Q: What does r²SCAN shifted to the HSE06 gap give for BaHfO7Si2 in C2?
A: The refractive index at 589 nm (at 6° from c) is 1.76, the refractive index at 589 nm (along b) is 1.79 and the refractive index at 589 nm (nearly perpendicular to the bc plane) is 1.80.

Q: What does r²SCAN shifted to the HSE06 gap + SOC give for CsLuTe2 in P6_3/mmc?
A: The refractive index at 589 nm (across c) is 2.84 and the refractive index at 589 nm (along c) is 2.66.

Q: What does r²SCAN+rVV10 shifted to the HSE06 gap give for C22H17N in C2?
A: The refractive index at 589 nm (at 40° from a) is 1.74, the refractive index at 589 nm (along b) is 1.95 and the refractive index at 589 nm (at 36° from c) is 2.17.

Task: estimate the r²SCAN+rVV10 shifted to the HSE06 gap result for CeK4Pu3S8 in R-3m.
Answer: refractive index at 589 nm (across c) 2.39 and refractive index at 589 nm (along c) 2.05

Task: estimate the r²SCAN+rVV10 shifted to the HSE06 gap result for C22H16F6N4O8S2U in P-1.
Answer: refractive index at 589 nm (at 40° from b) 1.58, refractive index at 589 nm (at 31° from c) 1.83 and refractive index at 589 nm (at 32° from a) 1.97

Q: What does r²SCAN shifted to the HSE06 gap give for K3O6PrTb2 in C2/m?
A: The refractive index at 589 nm (perpendicular to the ab plane) is 1.79, the refractive index at 589 nm (along a) is 1.88 and the refractive index at 589 nm (along b) is 1.88.

Q: What does r²SCAN+rVV10 shifted to the HSE06 gap give for C14H18BrNO4S in P2_1?
A: The refractive index at 589 nm (along b) is 1.63, the refractive index at 589 nm (nearly perpendicular to the ab plane) is 1.74 and the refractive index at 589 nm (at 3° from a) is 1.78.

Task: estimate the r²SCAN+rVV10 shifted to the HSE06 gap result for K2SrCuCl5 in Cmc21.
Answer: refractive index at 589 nm (along a) 1.72, refractive index at 589 nm (along b) 1.69 and refractive index at 589 nm (along c) 1.68